In-site-doped InGaZnO₄ (R3m, Nb/(Nb + In) = 6.25 at.%, N_Nb = 7.7×10²⁰ cm⁻³), crystal with Ga and Zn in separate layers, periodic array of neutral dopants, at the undoped r2SCAN lattice, site symmetry 3m, no spin-orbit coupling / LAK on r2SCAN geometries (remark: not checked against measurements; another form is close in energy, and other methods may prefer it) / change in VBM energy due to doping, with the host atom cores as reference 0.010 eV / VBM spectral weight 99 % / Nb character at the top of the valence band 0.0 % / exchange splitting of the valence band maximum (minority minus majority spin) 0.000 eV / EC(doped) − EC(undoped) with the host cores aligned 0.022 eV / spectral weight retained by the conduction band edge 88 %
Ge (Fd-3m) with Pb on 0.781% of the Ge sites (3.4×10²⁰ cm⁻³), periodic array of neutral dopants, at the undoped r2SCAN lattice, no spin-orbit coupling, conduction band edge taken at L / LAK on r2SCAN geometries (remark: not checked against measurements) / change in VBM energy due to doping, with the host atom cores as reference 0.027 eV / VBM spectral weight 98 % / Pb character at the top of the valence band 1.7 % / EC(doped) − EC(undoped) with the host cores aligned 0.001 eV / spectral weight retained by the conduction band edge 99 % / proportion of the CBM wavefunction residing on Pb 0.4 %
AlAs (F-43m) with Ge on 6.25% of the Al sites (1.4×10²¹ cm⁻³), periodic array of neutral dopants, at the undoped r2SCAN lattice, no spin-orbit coupling / r2SCAN (remark: not checked against measurements; its carriers are neither clearly free nor bound) / change in VBM energy due to doping, with the host atom cores as reference -0.034 eV / VBM spectral weight 99 % / Ge character at the top of the valence band 1.4 % / exchange splitting of the valence band maximum (minority minus majority spin) 0.020 eV / EC(doped) − EC(undoped) with the host cores aligned -0.043 eV / spectral weight retained by the conduction band edge 99 %
ZnO (P63mc) at a doping level of 2.6×10²¹ cm⁻³ (6.25% substitution of Zn by P), periodic array of neutral dopants, at the undoped r2SCAN lattice, site symmetry m, no spin-orbit coupling / LAK on r2SCAN geometries (remark: not checked against measurements) / change in VBM energy due to doping, with the host atom cores as reference -0.033 eV / VBM spectral weight 63 % / P character at the top of the valence band 0.5 % / EC(doped) − EC(undoped) with the host cores aligned 0.524 eV / spectral weight retained by the conduction band edge 71 % / proportion of the CBM wavefunction residing on P 10 %
HfS₂ (P-3m1) with 5.56% of the S sites occupied by Br (1.7×10²¹ cm⁻³), bulk layered crystal, periodic array of neutral dopants, at the undoped r2SCAN+rVV10 lattice, no spin-orbit coupling / LAK on r2SCAN+rVV10 geometries (remark: not checked against measurements) / change in VBM energy due to doping, with the host atom cores as reference -0.130 eV / VBM spectral weight 92 % / Br character at the top of the valence band 2.2 % / EC(doped) − EC(undoped) with the host cores aligned -0.029 eV / spectral weight retained by the conduction band edge 96 % / proportion of the CBM wavefunction residing on Br 0.3 %
ZnSe (F-43m) at a substitutional Cl doping level of 6.9×10²⁰ cm⁻³ (Se-site dopant fraction x = 3.12%), periodic array of neutral dopants, at the undoped r2SCAN lattice, no spin-orbit coupling / r2SCAN (remark: not checked against measurements) / change in VBM energy due to doping, with the host atom cores as reference -0.071 eV / VBM spectral weight 97 % / Cl character at the top of the valence band 0.6 % / EC(doped) − EC(undoped) with the host cores aligned -0.097 eV / spectral weight retained by the conduction band edge 98 % / proportion of the CBM wavefunction residing on Cl 1.4 %
BP (F-43m) at a substitutional Si doping level of 6.7×10²⁰ cm⁻³ (P-site dopant fraction x = 1.56%), periodic array of neutral dopants, at the undoped r2SCAN lattice, no spin-orbit coupling / r2SCAN (remark: not checked against measurements) / change in VBM energy due to doping, with the host atom cores as reference 0.107 eV / VBM spectral weight 94 % / Si character at the top of the valence band 2.6 % / EC(doped) − EC(undoped) with the host cores aligned 0.037 eV / spectral weight retained by the conduction band edge 99 % / proportion of the CBM wavefunction residing on Si 0.4 %
Zn₂SnO₄ (P₄₁₂₂) doped with Zr on 3.12% of the Zn sites (7.7×10²⁰ cm⁻³), periodic array of neutral dopants, site beside 6 O, at the undoped r2SCAN lattice, site symmetry 2, no spin-orbit coupling / LAK on r2SCAN geometries (remark: not checked against measurements; another form is close in energy, and other methods may prefer it) / change in VBM energy due to doping, with the host atom cores as reference -0.013 eV / VBM spectral weight 86 % / Zr character at the top of the valence band 0.0 % / EC(doped) − EC(undoped) with the host cores aligned -0.038 eV / spectral weight retained by the conduction band edge 98 % / proportion of the CBM wavefunction residing on Zr 0.5 %
SiGe (F-43m) at a substitutional O doping level of 7.3×10²⁰ cm⁻³ (Ge-site dopant fraction x = 3.12%), ordered alloy, periodic array of neutral dopants, at the undoped r2SCAN lattice, site symmetry mm2, no spin-orbit coupling / LAK on r2SCAN geometries (remark: not checked against measurements) / change in VBM energy due to doping, with the host atom cores as reference -0.096 eV / VBM spectral weight 79 % / O character at the top of the valence band 1.0 % / EC(doped) − EC(undoped) with the host cores aligned -0.041 eV / spectral weight retained by the conduction band edge 69 % / proportion of the CBM wavefunction residing on O 2.9 %
Te-doped 2H-MoS₂ (P63/mmc) with 2.08% of S sites substituted (7.7×10²⁰ cm⁻³), bulk layered crystal, periodic array of neutral dopants, at the undoped r2SCAN+rVV10 lattice, no spin-orbit coupling / TASK on r2SCAN+rVV10 geometries (remark: not checked against measurements) / change in VBM energy due to doping, with the host atom cores as reference 0.011 eV / VBM spectral weight 99 % / Te character at the top of the valence band 0.6 % / EC(doped) − EC(undoped) with the host cores aligned -0.031 eV / spectral weight retained by the conduction band edge 93 % / proportion of the CBM wavefunction residing on Te 2.1 %
InAs (F-43m) at a substitutional Y doping level of 2.8×10²⁰ cm⁻³ (In-site dopant fraction x = 1.56%), periodic array of neutral dopants, at the undoped r2SCAN+rVV10 lattice, no spin-orbit coupling / LAK on r2SCAN geometries (remark: not checked against measurements) / change in VBM energy due to doping, with the host atom cores as reference -0.029 eV / VBM spectral weight 98 % / Y character at the top of the valence band 0.9 % / EC(doped) − EC(undoped) with the host cores aligned 0.039 eV / spectral weight retained by the conduction band edge 97 % / proportion of the CBM wavefunction residing on Y 0.2 %
β-Ga2O3 (C2/m) with Mn on 4.17% of the Ga sites (1.6×10²¹ cm⁻³), periodic array of neutral dopants, site beside 6 O, at the undoped r2SCAN lattice, site symmetry m, no spin-orbit coupling / HSE06 on r2SCAN geometries (remark: not checked against measurements; another form is close in energy, and other methods may prefer it) / change in VBM energy due to doping, with the host atom cores as reference 0.004 eV / VBM spectral weight 96 % / Mn character at the top of the valence band 0.9 % / exchange splitting of the valence band maximum (minority minus majority spin) 0.028 eV / EC(doped) − EC(undoped) with the host cores aligned 0.109 eV / spectral weight retained by the conduction band edge 92 %
cubic SrTiO3 (Pm-3m) with Ce on 12.5% of the Ti sites (2.1×10²¹ cm⁻³), periodic array of neutral dopants, at the undoped r2SCAN lattice, no spin-orbit coupling / TASK on r2SCAN geometries (remark: not checked against measurements; forms that distort the whole host were lower) / change in VBM energy due to doping, with the host atom cores as reference -0.083 eV / VBM spectral weight 98 % / Ce character at the top of the valence band 0.0 % / EC(doped) − EC(undoped) with the host cores aligned 0.091 eV / spectral weight retained by the conduction band edge 62 % / proportion of the CBM wavefunction residing on Ce 0.1 %
MgZnO2 (Pmc21) with In on 12.5% of the Zn sites (2.6×10²¹ cm⁻³), ordered alloy, periodic array of neutral dopants, at the undoped r2SCAN lattice, no spin-orbit coupling / HSE06 on r2SCAN geometries (remark: not checked against measurements) / change in VBM energy due to doping, with the host atom cores as reference -0.116 eV / VBM spectral weight 95 % / In character at the top of the valence band 0.3 % / EC(doped) − EC(undoped) with the host cores aligned -0.662 eV / spectral weight retained by the conduction band edge 95 % / proportion of the CBM wavefunction residing on In 17 %
In₂O₃ (Ia-3) at a substitutional Se doping level of 1.9×10²¹/cm³ (6.25% of In positions), periodic array of neutral dopants, site beside 6 O, at the undoped r2SCAN lattice, site symmetry 1, no spin-orbit coupling / r2SCAN (remark: not checked against measurements; another form is close in energy, and other methods may prefer it) / change in VBM energy due to doping, with the host atom cores as reference -0.056 eV / VBM spectral weight 73 % / Se character at the top of the valence band 0.4 % / EC(doped) − EC(undoped) with the host cores aligned 0.356 eV / spectral weight retained by the conduction band edge 66 % / proportion of the CBM wavefunction residing on Se 6.2 %
Br-substituted cubic ZnS (F-43m) ([Br] = 8.0×10²⁰ cm⁻³, 3.12% of S sites), periodic array of neutral dopants, at the undoped r2SCAN lattice, no spin-orbit coupling / HSE06 on r2SCAN geometries (remark: not checked against measurements) / change in VBM energy due to doping, with the host atom cores as reference -0.058 eV / VBM spectral weight 98 % / Br character at the top of the valence band 1.0 % / EC(doped) − EC(undoped) with the host cores aligned -0.144 eV / spectral weight retained by the conduction band edge 99 % / proportion of the CBM wavefunction residing on Br 1.2 %
2H-MoTe2 (P63/mmc) with As on 1% of the Te sites (2.6×10²⁰ cm⁻³), bulk layered crystal, periodic array of neutral dopants, at the undoped r2SCAN+rVV10 lattice, no spin-orbit coupling / LAK on r2SCAN+rVV10 geometries (remark: not checked against measurements) / change in VBM energy due to doping, with the host atom cores as reference 0.065 eV / VBM spectral weight 76 % / As character at the top of the valence band 3.6 % / exchange splitting of the valence band maximum (minority minus majority spin) 0.083 eV / EC(doped) − EC(undoped) with the host cores aligned 0.014 eV / spectral weight retained by the conduction band edge 99 %
GaSb (F-43m) at a substitutional S doping level of 5.5×10²⁰ cm⁻³ (Sb-site dopant fraction x = 3.12%), periodic array of neutral dopants, at the undoped r2SCAN+rVV10 lattice, no spin-orbit coupling / TASK on r2SCAN geometries (remark: not checked against measurements) / change in VBM energy due to doping, with the host atom cores as reference -0.089 eV / VBM spectral weight 95 % / S character at the top of the valence band 1.0 %
P-doped ZnTe (F-43m, 6.25% of Te sites substituted, 1.1×10²¹ cm⁻³), periodic array of neutral dopants, at the undoped r2SCAN+rVV10 lattice, no spin-orbit coupling / r2SCAN (remark: not checked against measurements) / change in VBM energy due to doping, with the host atom cores as reference 0.071 eV / VBM spectral weight 97 % / P character at the top of the valence band 5.1 % / EC(doped) − EC(undoped) with the host cores aligned 0.017 eV / spectral weight retained by the conduction band edge 99 % / proportion of the CBM wavefunction residing on P 3.6 %
MgZnO₂(Pmc21):F_O 3.12%, 1.3×10²¹ cm⁻³, ordered alloy, periodic array of neutral dopants, site beside 2 Mg and 2 Zn, at the undoped r2SCAN lattice, site symmetry m, no spin-orbit coupling / r2SCAN (remark: not checked against measurements; another form is close in energy, and other methods may prefer it) / change in VBM energy due to doping, with the host atom cores as reference -0.040 eV / VBM spectral weight 90 % / F character at the top of the valence band 0.0 % / EC(doped) − EC(undoped) with the host cores aligned -0.124 eV / spectral weight retained by the conduction band edge 98 % / proportion of the CBM wavefunction residing on F 1.1 %
C-doped GaP (F-43m, 6.25% of Ga sites substituted, 1.5×10²¹ cm⁻³), periodic array of neutral dopants, at the undoped r2SCAN lattice, no spin-orbit coupling / HSE06 on r2SCAN geometries (remark: not checked against measurements) / change in VBM energy due to doping, with the host atom cores as reference -0.048 eV / VBM spectral weight 92 % / C character at the top of the valence band 1.0 % / exchange splitting of the valence band maximum (minority minus majority spin) 0.016 eV
InAs (F-43m) at a substitutional Ga doping level of 2.8×10²⁰ cm⁻³ (In-site dopant fraction x = 1.56%), periodic array of neutral dopants, at the undoped r2SCAN+rVV10 lattice, no spin-orbit coupling / LAK on r2SCAN geometries (remark: not checked against measurements) / change in VBM energy due to doping, with the host atom cores as reference -0.003 eV / VBM spectral weight 100 % / Ga character at the top of the valence band 0.3 % / EC(doped) − EC(undoped) with the host cores aligned -0.018 eV / spectral weight retained by the conduction band edge 100 % / proportion of the CBM wavefunction residing on Ga 1.1 %
AlAs (F-43m) at a substitutional Zn doping level of 3.4×10²⁰ cm⁻³ (Al-site dopant fraction x = 1.56%), periodic array of neutral dopants, at the undoped r2SCAN lattice, no spin-orbit coupling / r2SCAN (remark: not checked against measurements) / change in VBM energy due to doping, with the host atom cores as reference 0.080 eV / VBM spectral weight 87 % / Zn character at the top of the valence band 2.9 % / EC(doped) − EC(undoped) with the host cores aligned 0.031 eV / spectral weight retained by the conduction band edge 99 % / proportion of the CBM wavefunction residing on Zn 0.5 %
InSb (F-43m) at a substitutional Ga doping level of 4.5×10²⁰ cm⁻³ (In-site dopant fraction x = 3.12%), periodic array of neutral dopants, at the undoped r2SCAN+rVV10 lattice, no spin-orbit coupling / HSE06 on r2SCAN geometries (remark: not checked against measurements) / change in VBM energy due to doping, with the host atom cores as reference -0.006 eV / VBM spectral weight 100 % / Ga character at the top of the valence band 0.4 % / EC(doped) − EC(undoped) with the host cores aligned -0.046 eV / spectral weight retained by the conduction band edge 99 % / proportion of the CBM wavefunction residing on Ga 2.3 %